At the HSE06 level, the (100) facet of K$_{2}$PdAs$_{2}$ (potassium palladium arsenide) (space group Cmcm, orthorhombic) (6.6 Å thick film) shows an ionisation energy of 2.49 eV.

At the HSE06 level, the (11-20) surface of Ca2SeTe (space group R-3m) (8.7 Å film) shows a CBM depth below vacuum of 2.32 eV.

According to r2SCAN, the rock-salt magnesia (001) surface (8.4 Å thick film) has a surface energy σ of 1.10 J m⁻². Experimentally, the (001) surface of MgO (Fm-3m) has a surface energy of 1.2 J/m² (rock-salt, (001) face).

At the r2SCAN+D4 level, the AlGaAsP (010) surface (space group Cm, monoclinic) (5.9 Å thick film) shows a surface energy σ of 1.04 J m⁻².

According to PBE, the (11-20) surface of wurtzite ZnS (space group P63mc) (7.6 Å film) has a computed minimum direct band gap of 2.805 eV. In experiments on bulk ZnS (2H, P63mc), the band gap is 3.91 eV (2 K, gap at Gamma).

According to PBE, a (110)-cut slab of intermetallic TiNbRu$_{2}$ (about 9 Å thick, with cobalt in place of the outermost ruthenium) (remark: doubtful) has an electronic density of states near the Fermi level (within about 0.2 eV) of 0.894 states/eV per atom.

At the LDA level, the NiCoGeSi (010) surface (space group Pmc2$_{1}$, orthorhombic) (5.8 Å thick film) shows a workfunction of 4.33 eV.

According to HSE06@PBE, ordered GaP$_{0.5}$As$_{0.5}$ (space group C2/m, monoclinic) has a computed minimum direct band gap of 1.319 eV. Measurements on GaP0.5As0.5 (alloy, F-43m) find a smallest direct gap of 2.04 eV (polycrystal, 1e+17 carriers per cm³, 300 K, electroreflectance).